Computed values

When the recoil ejection of HfS from the surface of initially bare monoclinic HfO2(-111), then modified (O replaced by S: 6.9 per nm²) (kick along the outward normal to the group HfS as a whole with ligands that it shared with its neighbours, which has 4 Hf-S and 1 S-Hf bonds to the surface and whose Hf lies 1.21 Å below the highest atom, 1.31 nm² cell at 0 K) is calculated with RPBE on r2SCAN geometries (remark: not checked against measurements), the E_removal (neutral HfS to infinite separation, unrelaxed) is 11.13 eV.